MoIr [R-3m], (10-10) surface, 6.3 Å film by RPBE (remark: doubtful: it includes the strain energy of another functional's geometry) => surface energy 2.44 J/m²
hexagonal GaInO$_{3}$ (10$\bar{1}$0) surface, 8.6 Å slab by GGA-PBE (remark: doubtful: it includes the strain energy of another functional's geometry) => surface energy 0.87 J/m²
HfSiC2 [P63mc], (11-20) surface, 5.0 Å film by GGA-PBEsol => surface energy 1.95 J/m²
Al$_{2}$CTe (11$\bar{2}$0) surface [R3m], 9.1 Å slab by r2SCAN+SOC (remark: doubtful: it includes the strain energy of another functional's geometry) => surface energy 0.43 J/m²
SnPd$_{2}$Li (110) surface [Fm$\bar{3}$m], 9.0 Å slab by RPBE (remark: doubtful: it includes the strain energy of another functional's geometry) => surface energy 0.78 J/m²
GaCa (100) surface [Cmcm], 7.9 Å slab by CHGNet 0.3.0 (machine-learned potential) => surface energy 0.53 J/m²
PtNiSn2 [Pnnm], (010) surface, 7.1 Å film by SevenNet-l3i5 (machine-learned potential) => surface energy 0.75 J/m²
orthorhombic PtSi [Pnma], (001) surface, 8.9 Å film by PET-OMat-S (machine-learned potential) => surface energy 1.37 J/m²
NiPtCoFe (110) surface [Pmm2], 8.4 Å slab by EAM (force field) => surface energy 2.22 J/m²
MoZr$_{2}$HfC$_{4}$ (010) surface [Cm], 4.9 Å slab by PET-OMAD-S (machine-learned potential) => surface energy 3.31 J/m²
TiVO4 [Cmmm], (100) surface, 6.5 Å film by PW91 (remark: doubtful: it includes the strain energy of another functional's geometry) => surface energy 0.29 J/m²
Al$_{2}$Ga$_{3}$Sb$_{5}$ (100) surface [I$\bar{4}$m2], 8.8 Å slab by MACE-MPA-0+D3(BJ) (machine-learned potential) => surface energy 0.67 J/m²
Cd$_{2}$SeTe (11$\bar{2}$0) surface [P3m1], 8.8 Å slab by LDA => surface energy 0.32 J/m²
Nb (001) surface, 6.6 Å slab by EAM (force field) => surface energy 2.33 J/m²; vs experiment: Nb (Im-3m): mean surface energy 2.1 J/m² (high temperature, printed temperature unit doubtful)
Co$_{2}$Mn (0001) surface [P$\bar{3}$m1], 17.8 Å slab by MEAM (force field) => surface energy 1.79 J/m²
Ca2SeTe [R-3m], (11-20) surface, 4.4 Å film by PET-OMAD-S (machine-learned potential) => surface energy 0.59 J/m²